Compound, Symmetry, Method, Result
TaMo6, R-3, r2SCAN, Mo quadrupolar coupling constant CQ (absolute value) 0.554 MHz; maximum molybdenum nuclear quadrupole resonance (NQR) frequency 0.165 MHz
Cr3NiB6, "Amm2, orthorhombic", r2SCAN, n(Cr 3d) per atom summed over filled states 5.1; DOS-weighted average of E − EF over occupied Cr 3d states -2.85 eV; n(Ni 3d) per atom summed over filled states 8.7; DOS-weighted average of E − EF over occupied Ni 3d states -2.88 eV; n(B 2p) per atom summed over filled states 2.6; DOS-weighted average of E − EF over occupied B 2p states -5.81 eV